Computed values

With HSE, we obtain for MnY2F8 (C2/m) an electronic permittivity of 2.48, a refractive index of 1.58, a birefringence of 0.050, a reflectance below the gap of 0.050 and an electronic polarisability of 10.2 Å³ per formula unit.

Calculations on electrons in BaMgSiO4 (P63) with HSE06 + spin-orbit coupling yield a highest power factor over relaxation time (300 K) of 2.8 ×10¹⁰ W/(m K² s), a highest power factor over relaxation time (600 K) of 8.6 ×10¹⁰ W/(m K² s) and a highest power factor over relaxation time (900 K) of 15 ×10¹⁰ W/(m K² s).

Calculations on barbosalite (Fe3P2O10H2) with r2SCAN+U yield a mean on site force constant (Fe) of 229 N/m, a mean on site force constant (H) of 258 N/m, a mean on site force constant (P) of 984 N/m and a mean on site force constant (O) of 352 N/m.

Calculations on TbKGeS4 (P21) with r2SCAN+rVV10 (remark: 4f levels left out) yield a calculated least direct gap of 2.87 eV.

Calculations on Sn2TeS6 (P-31m) with r2SCAN+rVV10 and r2SCAN yield a mean longitudinal polar phonon of 32 meV.

With r²SCAN, we obtain for Ba5B3O9Br (C2221) an electron Frohlich coupling of 3.58, an electron polaron binding of 145 meV, an electron polaron mass of 1.3 m_e, a hole Frohlich coupling of 8.60 and a mean longitudinal polar phonon of 39 meV.

With r2SCAN+U, we obtain for delafossite CoCuO2 (evaluated at temperature T = 600 K) a cubic forces at classical thermal displacements percent of harmonic of 20, a four phonon percent of heat carrying phonons scattering of 17 and a tunnelling percent of conductivity of 0.00.

Calculations on Li4As2O7 (P-1) (at 600 K) with r²SCAN yield a lattice thermal conductivity (a) of 3.3 W/(m K), a lattice thermal conductivity (b) of 3.2 W/(m K) and a lattice thermal conductivity (c) of 3.1 W/(m K).